Formula; Case; Theory; Remark; Result
the aqueous cleavage of the Si-O bond of Si(NH2)2(OH)-OSiH3 (a cluster model of silicon oxynitride) by H3PO4 with H3O⁺; 3 further explicit waters, etchant at 1 mol/L, its parts already together, associative path; ωB97M-V/SMD//B3LYP-D4; this method missed its lab check; "electronic energy of the third intermediate relative to the separated reactants (adduct) -112.0 kJ/mol; electronic energy of the fourth transition state relative to the separated reactants (H transfer) -110.0 kJ/mol; electronic energy of the fourth intermediate relative to the separated reactants (adduct) -172.3 kJ/mol; electronic energy of the fifth transition state relative to the separated reactants (Si-O forms) -147.3 kJ/mol; electronic energy of the fifth intermediate relative to the separated reactants (adduct) -175.5 kJ/mol; electronic energy of the sixth transition state relative to the separated reactants (H transfer) -161.5 kJ/mol"
aqueous-phase Si–N bond scission by F⁻/NH4⁺ in the SiN_x model cluster Si(OH)F2-NHSiH3; 3 extra explicit H2O, [preassociated etchant] = 1 M, associative mechanism; ωB97M-V/SMD//B3LYP-D4; this method missed its lab check; "electronic energy of the third intermediate relative to the separated reactants (adduct) -52.6 kJ/mol; electronic energy of the fourth transition state relative to the separated reactants (Si-N breaks) -48.1 kJ/mol; electronic energy of the product complex relative to the separated reactants -105.6 kJ/mol"
the aqueous oxidation of the Al-As bond of AlCl2(H2O)-AsH2 (a cluster model of AlAs) by H2O2; 3 further explicit waters, etchant at 1 mol/L, multistep oxidation; ωB97M-V/SMD//B3LYP-D4; "this method missed its lab check; includes the metal's uptake of water; the metal may hold too few waters"; "electronic energy of the third intermediate relative to the separated reactants (with the bond whole and a new group other than water on the metal) -105.2 kJ/mol; electronic energy of the product complex relative to the separated reactants -462.1 kJ/mol"
the aqueous cleavage of the Si-N bond of SiF3-NHSiH3 (a cluster model of silicon nitride) by HF; 6 further explicit waters, etchant at 1 mol/L, associative path; ωB97M-V/SMD//B3LYP-D4; this method missed its lab check; "electronic energy of the third intermediate relative to the separated reactants (adduct) -139.2 kJ/mol; electronic energy of the fourth transition state relative to the separated reactants (Si-N breaks and H transfer) -86.7 kJ/mol; electronic energy of the product complex relative to the separated reactants -130.5 kJ/mol"
Si-N bond breaking by acid hydrolysis (H3O⁺ in water, Si3N4 cluster model Si(NH2)2(OH)-NHSiH3); associative path, 1 extra explicit water, 1 M etchant; ωB97M-V/SMD//B3LYP-D4; "this method missed its lab check; with so few waters the separated reactants lie too high, so the etchant seems too reactive"; "electronic energy of the third intermediate relative to the separated reactants (adduct) -148.1 kJ/mol; electronic energy of the fourth transition state relative to the separated reactants (Si-N breaks) -114.7 kJ/mol; electronic energy of the product complex relative to the separated reactants -208.6 kJ/mol"
Al–P oxidation by H2O2(aq) in AlP modeled as the AlCl2(H2O)-PH2 cluster; stepwise oxidative pathway, 1 M etchant, 3 added explicit waters; ωB97M-V/SMD//B3LYP-D4; "this method missed its lab check; includes the metal's uptake of water; the metal may hold too few waters"; "electronic energy of the third intermediate relative to the separated reactants (with the bond whole and a new group other than water on the metal) -120.2 kJ/mol; electronic energy of the product complex relative to the separated reactants -513.4 kJ/mol"
the aqueous cleavage of the Si-O bond of Si(NH2)3-OSiH3 (a cluster model of silicon oxynitride) by HO2⁻ (keeping its O-O bond); 3 further explicit waters, etchant at 1 mol/L, associative path; ωB97M-V/SMD//B3LYP-D4; this method missed its lab check; "electronic energy of the third intermediate relative to the separated reactants (adduct) -56.7 kJ/mol; electronic energy of the fourth transition state relative to the separated reactants (Si-O breaks) -22.4 kJ/mol; electronic energy of the product complex relative to the separated reactants -79.9 kJ/mol"
the aqueous cleavage of the Si-O bond of SiF3-OSn(OH)3 (a cluster model of a silicate of Sn) by water; 3 further explicit waters, in pure water, associative path; ωB97M-V/SMD//B3LYP-D4; "this method missed its lab check; includes the metal's uptake of water; the metal may hold too few waters; forms with a further bridge, which can be much lower, were left out"; "electronic energy of the third intermediate relative to the separated reactants (adduct) -107.8 kJ/mol; electronic energy of the product complex relative to the separated reactants -111.2 kJ/mol"
H3PO4-assisted hydrolysis of the Si–O bond in the SiO2 cluster model Si(OH)F2-OSi(OH)3 in aqueous solution; with 3 extra explicit water molecules and 1 M etchant, via an associative route; ωB97M-V/SMD//B3LYP-D4; this method missed its lab check; electronic energy of the third intermediate relative to the separated reactants (adduct) -40.0 kJ/mol